Calculated properties

alpha-quartz germanium oxide (0001) surface (space group P3221), 7.5 Å thick film | DFT (PBE) (remark: doubtful: it includes the strain energy of another functional's geometry) | surface formation energy: 0.99 J/m²